Calculated properties

crystal, system, functional, remark, result
gas-phase reaction [Ir(CO)4]2 → 2 Ir(CO)4, -, a collision-limit estimate on PBE0-D3(BJ), not checked against measurements; the dimer is a loose pair, log10 of an upper bound on the high-pressure rate constant in s⁻¹ at 200 °C -0.2; log10 of an upper bound on the high-pressure rate constant in s⁻¹ at 300 °C 3.3; log10 of an upper bound on the high-pressure rate constant in s⁻¹ at 400 °C 5.8
the gas-phase reaction AsF → As + F, -, a collision-limit estimate on ωB97M-V//PBE0-D3(BJ), not checked against measurements, log10 of an upper bound on the high-pressure rate constant in s⁻¹ at 200 °C -30.3; log10 of an upper bound on the high-pressure rate constant in s⁻¹ at 300 °C -22.4; log10 of an upper bound on the high-pressure rate constant in s⁻¹ at 400 °C -16.9
gas-phase reaction BMe2(NH2) → BMe2 + NH2, -, a collision-limit estimate on CCSD(T)//PBE0-D3(BJ), not checked against measurements, log10 of an upper bound on the high-pressure rate constant in s⁻¹ at 200 °C -43.1; log10 of an upper bound on the high-pressure rate constant in s⁻¹ at 300 °C -32.2; log10 of an upper bound on the high-pressure rate constant in s⁻¹ at 400 °C -24.5
the gas-phase reaction TaCl4(dmae) → TaCl4 + dmae, dmae: 2-dimethylaminoethoxo, a collision-limit estimate on r2SCAN-D4//PBE0-D3(BJ), not checked against measurements, log10 of an upper bound on the high-pressure rate constant in s⁻¹ at 200 °C -26.3; log10 of an upper bound on the high-pressure rate constant in s⁻¹ at 300 °C -18.0; log10 of an upper bound on the high-pressure rate constant in s⁻¹ at 400 °C -12.2
gas-phase reaction SnH2(NH3) → SnH2 + NH3, -, a collision-limit estimate on CCSD(T)//PBE0-D3(BJ), not checked against measurements, log10 of an upper bound on the high-pressure rate constant in s⁻¹ at 200 °C 7.8; log10 of an upper bound on the high-pressure rate constant in s⁻¹ at 300 °C 9.3; log10 of an upper bound on the high-pressure rate constant in s⁻¹ at 400 °C 10.3
the gas-phase reaction CrBr2 → CrBr + Br, -, a collision-limit estimate on ωB97M-V//PBE0-D3(BJ), not checked against measurements, log10 of an upper bound on the high-pressure rate constant in s⁻¹ at 200 °C -17.1; log10 of an upper bound on the high-pressure rate constant in s⁻¹ at 300 °C -11.4; log10 of an upper bound on the high-pressure rate constant in s⁻¹ at 400 °C -7.4
the gas-phase reaction SnI4 → SnI3 + I, -, a collision-limit estimate on ωB97M(2)//PBE0-D3(BJ), not checked against measurements, log10 of an upper bound on the high-pressure rate constant in s⁻¹ at 200 °C -7.4; log10 of an upper bound on the high-pressure rate constant in s⁻¹ at 300 °C -3.0; log10 of an upper bound on the high-pressure rate constant in s⁻¹ at 400 °C 0.1
the gas-phase reaction SEt → S + Et, -, a collision-limit estimate on ωB97M-V//PBE0-D3(BJ), not checked against measurements, log10 of an upper bound on the high-pressure rate constant in s⁻¹ at 200 °C -16.6; log10 of an upper bound on the high-pressure rate constant in s⁻¹ at 300 °C -10.7; log10 of an upper bound on the high-pressure rate constant in s⁻¹ at 400 °C -6.5
gas-phase reaction RuCp(allyl)(CO) → RuCp(allyl) + CO, -, a collision-limit estimate on r2SCAN-D4//PBE0-D3(BJ), not checked against measurements, log10 of an upper bound on the high-pressure rate constant in s⁻¹ at 200 °C -7.6; log10 of an upper bound on the high-pressure rate constant in s⁻¹ at 300 °C -3.1; log10 of an upper bound on the high-pressure rate constant in s⁻¹ at 400 °C 0.1
gas-phase reaction AgCl(NCMe) → AgCl + MeCN, NCMe: acetonitrile, a collision-limit estimate on r2SCAN-D4//PBE0-D3(BJ), not checked against measurements, log10 of an upper bound on the high-pressure rate constant in s⁻¹ at 200 °C 3.2; log10 of an upper bound on the high-pressure rate constant in s⁻¹ at 300 °C 5.6; log10 of an upper bound on the high-pressure rate constant in s⁻¹ at 400 °C 7.4
gas-phase reaction ZnCl(OEt) → Zn(OEt) + Cl, -, a collision-limit estimate on ωB97M-V//PBE0-D3(BJ), not checked against measurements, log10 of an upper bound on the high-pressure rate constant in s⁻¹ at 200 °C -31.8; log10 of an upper bound on the high-pressure rate constant in s⁻¹ at 300 °C -23.3; log10 of an upper bound on the high-pressure rate constant in s⁻¹ at 400 °C -17.3
gas-phase reaction W(CF3)Cl5 → WCl5 + CF3, -, a collision-limit estimate on ωB97M-V//PBE0-D3(BJ), not checked against measurements; spin-orbit coupling is treated only roughly, log10 of an upper bound on the high-pressure rate constant in s⁻¹ at 200 °C 10.9; log10 of an upper bound on the high-pressure rate constant in s⁻¹ at 300 °C 12.3